Simulation summary

rhombohedral Fe3 Mn4 O12 Pb1 in R-3, no. 148; PBE+U; maximum atom-resolved spin moment 4.260 Bohr magnetons
rhombohedral Ba3 Mn2 O6 in R-3c, no. 167; r2SCAN; maximum atom-resolved spin moment 4.430 Bohr magnetons
tetragonal Ba2 O6 Ru1 Ta1 in P4/mmm, no. 123; HSE06; maximum atom-resolved spin moment 0.668 Bohr magnetons
colquiriite-type LiCaVF6 in P-31c, no. 163; mBJ; maximum atom-resolved spin moment 1.776 Bohr magnetons
hexagonal B2 Ni13 Sc3 in P6/mmm, no. 191; PBE; maximum atom-resolved spin moment 0.320 Bohr magnetons
CsGdMo2O8 in Pccm; PBE+U; maximum atom-resolved spin moment 6.840 Bohr magnetons
CrBO3 in R-3c; r2SCAN; maximum atom-resolved spin moment 2.903 Bohr magnetons
hexagonal B2 Sr3 V7 in P63/mmc, no. 194; PBE; maximum atom-resolved spin moment 2.530 Bohr magnetons
CsBaCrO3 in Cmce; r2SCAN; maximum atom-resolved spin moment 2.840 Bohr magnetons
BaEuGe4P4 in P42mc; PBE+U; maximum atom-resolved spin moment 6.740 Bohr magnetons
tetragonal Ba1 Fe2 Hf1 O6 in P4/mmm, no. 123; PBEsol (remark: doubtful); maximum atom-resolved spin moment 1.928 Bohr magnetons
monoclinic Nb3 O8 Ti1 in C2/m, no. 12, -1.5% (001) biaxial strain; PBE (remark: doubtful); maximum atom-resolved spin moment 0.057 Bohr magnetons